RPBE predicts that Mn→Al substitution (Mn in place of Al) at the Σ3 (112)[11̄0] symmetric tilt GB in CsCl-structure RuAl (one segregated atom for every 0.87 nm² of boundary) (remark: not checked against measurements) has a minimum segregation energy over all sites, relative to a substitutional site in bulk RuAl (negative if bound) of -0.12 eV.